Calculated properties

OH⁻-induced Ge–Ge cleavage of Ge(GeH3)F2-GeH3 in water (cluster model for Ge), microsolvated by 3 extra waters, 1 mol/L etchant, associative route
functional: LC-ωPBE-D3(BJ)/SMD//B3LYP-D4
remark: this method missed its lab check; ωB97M-V's barriers for Ge and SiGe are far above those from measured etch rates
ΔG‡ at 25 °C (maximum rise in G from the reactants or any prior minimum): 112.3 kJ mol⁻¹
log₁₀(k_TST/s⁻¹) per bond (25 °C, [etchant] = 1 M): -6.9